| compound | symmetry | case | method | remark | result |
|---|---|---|---|---|---|
| HgCd2MgTe4 | P2/m | - | PBEsol | - | ρ_calc 7.415 g/cc; average nearest-neighbour interatomic distance 2.957 Å; cell parameter a 7.362 Å; unit-cell parameter b 4.212 Å; unit cell dimension c 7.366 Å; β (conventional cell) 109.7 degrees |
| In2AuAg3Y2 | P-4m2 | - | TM | - | volume 20 Å^3/atom |
| MgCN2 | P63/mmc | -3.6% uniaxial strain along [1-100] | r2SCAN | - | strain energy per atom 6.869 meV per atom; tension-positive uniaxial stress -5.367 GPa |
| Sn3NiBa | I4mm | +1% (001) biaxial strain | SG4 | - | volume 25 Å^3/atom |
| Sr2ScAgF8 | I4/mmm | - | PBEsol | - | formation energy -3.4 eV/atom |
| Al3Cu4Ru | P3m1 | - | r2SCAN | - | phonon-limited in-plane resistivity ρab at room temperature 36.19 micro-ohm cm; 300 K lattice-scattering resistivity along c 35.72 micro-ohm cm; EPC constant λ 1.047; mean free path of electrons at room temperature 5.308 nm |
| Ga2LiRbS4 | I-4 | +2% (100) biaxial strain | PBEsol | - | strain energy per atom 2.951 meV per atom; average in-plane stress (tensile positive) 0.994 GPa |
| KGeO2H | Cmcm | - | HSE06 | - | calculated smallest direct gap 5.001 eV |
| HfNbSi4C6 | Cm | - | PBEsol | without LO-TO splitting | top zone-centre optical mode 787 1/cm |
| Cd2PbSSe2 | P3m1 | - | r2SCAN | - | conduction-band effective mass 0.21 m_0 |
| LuAcK2Se4 | P2/m | - | PBEsol | doubtful | conduction-band effective mass 0.48 m_0 |
| Rh2Zn2InScO8 | C2/m | - | vdW-DF2 | - | formation energy -1.9 eV/atom |
| Be2Si2PSb3 | C2 | - | rVV10 | - | harmonic average of the effective mass of holes over crystal directions 0.220 m_0 |
| AlOs6Si | P4/mmm | keeping the Ni6AlSi lattice | PET-OMat-S (machine-learned potential) | - | minimum optical phonon frequency ω_min at the Γ point (imaginary modes negative) 112.7 1/cm |
| GeSiS4 | I-4 | - | PBEsol | - | static k value 9 |
| Hg2AsI2 | P-1 | - | r2SCAN+D3(BJ)-ATM | - | volume 34 Å^3/atom |
| VMoN2 | Pnnm | - | HSE06 | - | calculated energy gap 0.0 eV |
| ZrAuGa2 | P4/mmm | - | HSE06 | without LO-TO splitting | top zone-centre optical mode 224 1/cm |
| Hf4NiGa | I422 | - | r2SCAN | doubtful: the average over energy may be far from the value at the Fermi level itself, and can even change the other way | mean density of states in a window of roughly ±0.2 eV centred on EF 0.996 states/eV per atom |
| GaSrBaGe | Amm2 | - | LDA | - | volume 30 Å^3/atom |
| SnCu2Cl6 | R3 | +3% (0001) biaxial strain | RS-DDH | - | calculated smallest direct gap 2.548 eV |
| Al4N3P | P3m1 | keeping the Ga4N3P lattice | r2SCAN | - | mean density of states in a window of roughly ±0.2 eV centred on EF 0.040 states/eV per atom |
| Be2ZnHgSe4 | I-4 | - | PBEsol | - | formation energy -0.6 eV/atom |
| WRhNi4 | F-43m | - | PBEsol | - | isotropically averaged Drude plasma energy 3.115 eV; orientation-averaged ρλ product 10.46 10⁻¹⁶ Ω m²; ν_VRH 0.294; longitudinal acoustic velocity (polycrystalline average) 6.079 km/s; transverse elastic wave velocity in the polycrystal 3.285 km/s; Debye temperature from elastic constants 483.4 K |